GaInS3 (R32), (10-10) slab, film thickness 7.3 Å
functional: HSE06@PBE
EA: 4.66 eV

WSeTe, sheet
functional: r²SCAN
remark: doubtful
ionisation energy: 5.50 eV